First-principles data

the first transition state in the aqueous cleavage of the Si-O bond of Si(CH3)(OH)2-OSi(OH)3 (a cluster model of a low-k organosilicate) by HF2⁻ with NH4⁺ (3 further explicit waters, etchant at 1 mol/L, its parts already together, associative path; at this point: Si-F forms and 2 H transfers) was studied in B3LYP-D4/C-PCM, where its internuclear distance of the scissile Si–O bond to the leaving group equals 1.651 Å, its imaginary-mode frequency νi (magnitude) equals 155 cm^-1, its interatomic distance r(Si-F) for the developing bond equals 2.155 Å and its entering group–reaction centre–leaving group angle equals 85 °.

Within harmonic transition-state theory on RPBE//rev-vdW-DF2, the reaction Ir(MeCp)(cod)* + O* → Ir(cyclo[CCH2CH2CHCHCH2CH2CH])(MeCp)* + OH* on Ir(100) (cod: 1,5-cyclooctadiene) (remark: an adsorbate's ring lies on the surface, and has nearly left its metal; a lower path, on which other bonds change too, may exist) is found to have a log10(k_rev/s⁻¹) at 300 °C, per site at unit coverages of -10.6.

Within rev-vdW-DF2, the surface reaction HCHO* → CH2* + O* over Rh(111) in the presence of 1.9 adsorbed acac groups per nm² (1.57 nm² cell, acac: acetylacetonate) (remark: this method missed its lab check on clean surfaces' barriers; any barrier to entering the layer is left out) is found to have an apparent activation energy relative to the gas-phase reactant of -0.01 eV.

InAs (F-43m) (relaxed [111] tensile loading at a fixed hydrostatic pressure of 8 GPa, with the pressurized crystal as the stress and strain reference) was studied in r²SCAN, where its lateral strain in the [1-10] direction at 15% elongation equals -3.8 %, its lateral strain in the [1-10] direction at 17.5% elongation equals -4.2 %, its lateral strain in the [1-10] direction at 20% elongation equals -4.6 %, its lateral strain in the [1-10] direction at 22.5% elongation equals -5.2 %, its lateral strain in the [1-10] direction at 25% elongation equals -6.2 % and its lateral strain in the [1-10] direction at 27.5% elongation equals -6.9 %.